{"formula": "H2Al2TeSeO10", "sg": "C2", "xc": "HSE06 hybrid DFT", "remark": "doubtful: the cell and its end members may not have kept one structure", "energy of mixing ΔE_mix (reference states: HAlTeO5 and HAlSeO5, both in space group C2/c) [meV atom⁻¹]": 6.271}